Calculated properties

Compound & Theory & Result \\
\hline
Ti Σ7(21-30) GB + 2Ni & PBE & separation work 3.43 J m-2; energy change on solute segregation -1.03 eV per solute \\
1.4 nm HfO$_2$ film on 0.4 nm SiO$_2$ with a top electrode of WC and 3 N in the oxygen atomic layer & DFT (PBEsol) & separation work 7.09 J m-2 \\
Zr3Si5 on Si, 1/3 Zn in plane 1, doped to 3 × 10²⁰ cm⁻³ & LDA & separation work 2.94 J m-2; depth of the Fermi level E$_F$ inside the slab's energy bands 0.00 eV; log₁₀ ρ$_c$ (n-type) -9.28 Ω cm²; log10 of the p-type specific contact resistance -8.82 Ω cm² \\
2.6 nm HfO$_2$ film on 0.4 nm SiO$_2$ with a top electrode of TaC and 2 N in the oxygen atomic layer & DFT (PBEsol) & separation work 5.71 J m-2 \\
type-B CoSi$_2$/Si interface with Cu first and a doping concentration of 3 × 10²⁰ cm⁻³ & DFT (PBEsol) & separation work 2.60 J m-2 \\
TiN on 1.8 nm HfO2 and 0.7 nm SiO2, cap plane with 1 Al and 2 Zr, oxygen plane with 3 vacant, contact plane with 4 vacant, second plane with 4 O & DFT (PBE) & separation work 5.47 J m-2 \\
MoC on 1.2 nm HfO2 and 0.4 nm SiO2, cap plane with 2 Al, oxygen plane with 1 N & DFT (PBEsol) & separation work 6.57 J m-2 \\
HfN gate on 2.6 nm HfO$_2$ with a 0.5 nm SiO$_2$ interfacial layer (2 C + 1 N in the O plane, 2 atom(s) missing from the 2nd plane) & PBEsol rigid separation & separation work 6.18 J m-2 \\
TiC/HfO$_2$ (2.1 nm)/SiO$_2$ (0.5 nm) gate stack with 3 vacancies in the oxygen plane, 4 vacancies in the contact plane and 3 N in the second plane & DFT (PBEsol) & separation work 9.78 J m-2 \\
A-type NiSi$_2$/Si (Pt first, 2/3 Sb in plane 0, doping 3 × 10²⁰ cm⁻³) & PBE & separation work 1.87 J m-2; depth of the Fermi level E$_F$ inside the slab's energy bands 0.00 eV; log₁₀ ρ$_c$ (n-type) -9.39 Ω cm²; log10 of the p-type specific contact resistance -8.41 Ω cm² \\